DFT results

With r2SCAN+rVV10, we obtain for P21/m Pt6Si5(001) on P42/nmc ZrO2(101) (remark: this method failed a lab check: work of separation) a work of separation of 1.83 J m⁻².